With HSE06 on r²SCAN geometries, we obtain for an O atom (bonded to 2 Ga and 1 Zn; 2.92 Å from the defect) at an O vacancy (charge 0; the missing O was bonded to 2 Ga and 2 Zn; nearest metals Ga at 1.3 Å, Zn at 1.8 Å, Zn at 2.0 Å, Ga at 2.4 Å and Ga at 3.2 Å) in amorphous In-Ga-Zn oxide (In:Ga:Zn = 1:2:1) (remark: such values missed their lab check; a learned potential made the glass; includes a lasting rearrangement of the glass) a nuclear quadrupole coupling constant C_Q of ¹⁷O of 4.47 MHz.
Calculations on the etch step (*Ge)2GeH2 → the surface without it + GeH2(g) (GeH2 leaving; once the site has reacted with 1 H2) on Ge(111), with one H on each top Ge atom (1.25 nm² cell) with HSE06-D3(BJ)//r²SCAN+rVV10 (remark: its k-points omit Γ, so the gap may be too wide) yield a computed initial thin-slab band gap including surface states of 1.88 eV, an E_HOMO (slab, before reaction, vs. vacuum) of -4.91 eV and an E_LUMO − E_vac of the slab before reaction of -3.03 eV.
With BEEF-vdW on rev-vdW-DF2 geometries, we obtain for an ordered monolayer of the carboxylic acid C5H10O2 (R-COOH → RCOO* + H*, R = butyl, H* on a surface anion) on clean RuO₂(110) surface (remark: not checked against measurements; r2SCAN+rVV10's magnetism here may be an artefact; a small difference, which magnifies errors; at one density or more, not every molecule is bonded to the surface; at one density or more, protons moved, so the layer isn't quite the equation's product; at one density or more, without spin, though the layer may be magnetic) an energy change per molecule added on taking the packing density from 3.40 to 5.10 per nm² (negative if energy is released) of -0.8 eV.
With PBEsol on rescaled r²SCAN geometries, we obtain for a free-standing 0.56 nm diameter [110] nanowire of Al3Hf (space group I4/mmm) (D022 structure, 8 atoms per repeat, as Al6Hf2, in a competing spin state with moments of up to 0.23 μB that sum to 0.5 μB) (remark: partly reconstructed from the ideal cut; functionals differ widely on its moments) an E − E(nonmagnetic) per 8-atom cell of 0.00 eV.
Calculations on the gas-phase protolysis Pt(CH3)3Cp + CH3CH2OH → Pt(CH3CH2O)(CH3)2Cp + CH4 with PW6B95-D3(BJ)//ωB97X-D3(BJ) (remark: the same calculation in ωB97M-V missed its lab check on activation energies) yield an enthalpy of activation at 298 K (singlet pathway, from separated reactants) of 183.3 kJ mol⁻¹.
Calculations on an In atom (bonded to 5 O; to 6 O without the defect; 3.07 Å from the defect) at an O vacancy (charge 0; the missing O was bonded to 2 In and 2 Zn; nearest metals In at 1.5 Å, Zn at 1.8 Å, Zn at 2.2 Å, Ga at 3.0 Å and In at 3.1 Å) in amorphous In-Ga-Zn oxide (In:Ga:Zn = 1:1:4) with LAK on r²SCAN geometries (remark: such values missed their lab check, which had only other elements; a learned potential made the glass) yield a ¹¹⁵In NQCC (C_Q) of 218 MHz.
With r²SCAN, we obtain for (110) cleavage of beryllium telluride (space group F4̄3m) (both surfaces Be–Te terminated, initial interplanar distance 2.00 Å at the cleavage plane) (remark: on a k-mesh that may miss the band edges) a computed Eg with the two halves rigidly pulled apart by 0.15 Å of 2.36 eV, a computed Eg with the two halves rigidly pulled apart by 0.3 Å of 2.34 eV, a computed Eg with the two halves rigidly pulled apart by 0.45 Å of 2.31 eV, a computed Eg with the two halves rigidly pulled apart by 0.6 Å of 2.28 eV, a computed Eg with the two halves rigidly pulled apart by 0.8 Å of 2.24 eV and a computed Eg with the two halves rigidly pulled apart by 1.05 Å of 2.22 eV.
With PBE0-D3(BJ)//ωB97X-D3(BJ), we obtain for the ligand-exchange pathway from Mo(CH₂CHCH₂)₄ + BH₃ to MoH(CH₂CHCH₂)₃ + BH₂CH₂CHCH₂ in the gas phase (remark: not checked against measurements) a ΔrH(298 K) of 11.4 kJ mol⁻¹.
Calculations on Cu replacing Hf in hafnon (hafnium orthosilicate) (charge -1, spin 1, about C2v symmetry, nucleus: O with 1 Si at 1.63 Å, 1 Cu at 1.99 Å and 1 Hf at 2.26 Å, 1.99 Å from the atom with the most spin, mean of 2 alike) with r²SCAN on HSE06 geometries yield a CQ(¹⁷O) of 4.56 MHz and an integrated spin magnetization in the atom's Voronoi volume of 0.119 electrons.
Calculations on BH₂(ads) on Mo(110) with an initial acetylacetonate coverage of 2.3 per nm² (1.75 nm² cell, acac: acetylacetonate) with rev-vdW-DF2 (remark: this method missed its lab check on clean surfaces; the layer rearranges into a higher form than its reference, and a lower one may exist; the layer has a lower arrangement that the search missed; the clean surface's cell may differ in width) yield an adsorption energy relative to that on the clean surface (positive = destabilized) of 0.18 eV.
With r²SCAN on r²SCAN+rVV10 geometries, we obtain for reacted SiH2Cl2 (split into ClH2Si (on P) and Cl (on In)) on clean InP(110) (adsorbed at an areal density of 0.68/nm²) (remark: other products may be lower) a vacuum-level shift upon adsorption (vs. the adsorbate-free surface) of 0.24 eV.
With r²SCAN+rVV10, we obtain for the reaction Ge2H6(g) → GeH3* + GeH3* (dissociative adsorption) at the two atoms of one dimer (bare Si and bare Si) on hydrogen-covered Si₀.₂₅Ge₀.₇₅ (001) surface with 2×1 periodicity, apart from the reaction site, with in-plane lattice constrained to silicon (ε = −3.0%) (2.36 nm² surface cell) (remark: one random arrangement of the alloy) a newly formed Ge-Si bond length in the product (shorter of two) of 2.37 Å and a R_Ge–Si (product, longer of two bonds formed) of 2.37 Å.
With ωB97M-V/C-PCM//B3LYP-D4, we obtain for the aqueous cleavage of the Si-C bond of SiF₃-C₂H₅ (a cluster model of a low-k film, as made or after a plasma) by OH⁻ (explicit solvation by 3 further H2O, 1 mol dm⁻³ etchant, associative mechanism as an alternative to the lowest route found) (remark: this method missed its lab check) a Gibbs energy of activation at 25 °C taken as the largest increase from the reactants or any preceding minimum of 144.3 kJ mol⁻¹.
Calculations on a regular Si-O bond near the interface of HfO₂/SiO₂ on a Si₀.₇₅Ge₀.₂₅(001) layer strained to Si (1.7 Å into the amorphous SiO2 from interface 1, the upper (001) face of Si0.75Ge0.25 against SiO2, total charge 0, reaction: among the atoms of Si-O + H2O, a step that breaks Hf-O and O-H and forms O-H and Si-O) with r²SCAN (remark: one path at one site in one model; a more direct path may be much lower; an end point may not be fully relaxed; not checked against measurements) yield a TS energy referenced to the separated reactants, neutral site and gas-phase H₂O of 1.36 eV.
With HSE06 on r²SCAN geometries, we obtain for an In atom (bonded to 5 O at 2.05 to 2.32 Å) in a-In₂O₃ (defect-free, melt-quenched sample 6) (remark: such values missed their lab check, which had only other elements; a learned potential made the glass) a ¹¹⁵In NQCC (C_Q) of -201 MHz.
With PBE0-D3(BJ)//ωB97X-D3(BJ) (ωB97X-V for some structures), we obtain for the gas-phase oxygen transfer MoCp(CO)(NO) + N2O → MoOCp(CO)(NO) + N2 (remark: the same calculation in ωB97M-V missed its lab check on transition metals' reaction enthalpies) a ΔrH(298 K) of -248.5 kJ mol⁻¹.